DFT results

zinc-blende GaP, interstitial gallium, in the q = +3 charge state by r²SCAN (remark: such values missed their lab check, which had only other elements; one k-point can split like atoms by about 0.3 eV) => Ga 2p initial-state CLS (binding-energy scale, perfect-crystal reference) of one atom at a distance of 0.0 Å from the defect centre 2.06 eV, initial-state P 2p BE shift vs. the perfect crystal (avg. of 4 atoms, 2.4 Å from defect center) 1.30 eV, initial-state Ga 2p BE shift vs. the perfect crystal (avg. of 6 atoms, 2.9 Å from defect center) 1.20 eV, initial-state P 2p BE shift vs. the perfect crystal (avg. of 5 atoms, 4.6 Å from defect center) 0.77 eV
wurtzite GaN (#186), hydrogen interstitial adjacent to indium on the gallium site, in the q = -1 charge state by r²SCAN (remark: such values missed their lab check, which had only other elements) => initial-state Ga 2p BE shift vs. the perfect crystal (avg. of 2 atoms, 2.3 Å from defect center) -0.69 eV, initial-state Ga 2p BE shift vs. the perfect crystal (avg. of 2 atoms, 2.8 Å from defect center) -0.36 eV, initial-state Ga 2p BE shift vs. the perfect crystal (avg. of 2 atoms, 3.4 Å from defect center) -0.45 eV, Ga 2p initial-state CLS (binding-energy scale, perfect-crystal reference) of one atom at a distance of 3.5 Å from the defect centre -0.32 eV
CuAu-I ordered GaInAs2 (#115), zinc on the gallium site adjacent to sulfur on the arsenic site, alternating In and Ga (001) planes (real alloy largely random), charge state 0 by r²SCAN (remark: such values missed their lab check, which had only other elements; one k-point can split like atoms by about 0.3 eV) => Ga 2p initial-state CLS (binding-energy scale, perfect-crystal reference) of one atom at a distance of 3.2 Å from the defect centre 0.37 eV, initial-state In 3d BE shift vs. the perfect crystal (avg. of 2 atoms, 3.3 Å from defect center) 0.41 eV, Ga 2p initial-state CLS (binding-energy scale, perfect-crystal reference) of one atom at a distance of 4.3 Å from the defect centre -0.10 eV, initial-state In 3d BE shift vs. the perfect crystal (avg. of 2 atoms, 5.2 Å from defect center) -0.07 eV, Ga 2p initial-state CLS (binding-energy scale, perfect-crystal reference) of one atom at a distance of 5.2 Å from the defect centre -0.10 eV
ZB GaAs, tellurium on the arsenic site adjacent to gallium on the arsenic site, in the q = -1 charge state by r²SCAN (remark: such values missed their lab check, which had only other elements; one k-point can split like atoms by about 0.3 eV) => Ga 2p initial-state CLS (binding-energy scale, perfect-crystal reference) of one atom at a distance of 1.5 Å from the defect centre -0.78 eV, Ga 2p initial-state CLS (binding-energy scale, perfect-crystal reference) of one atom at a distance of 2.0 Å from the defect centre -2.33 eV, initial-state Ga 2p BE shift vs. the perfect crystal (avg. of 2 atoms, 3.1 Å from defect center) -0.99 eV, initial-state Ga 2p BE shift vs. the perfect crystal (avg. of 2 atoms, 3.3 Å from defect center) 0.05 eV, Ga 2p initial-state CLS (binding-energy scale, perfect-crystal reference) of one atom at a distance of 4.2 Å from the defect centre -1.02 eV, Ga 2p initial-state CLS (binding-energy scale, perfect-crystal reference) of one atom at a distance of 4.5 Å from the defect centre 0.06 eV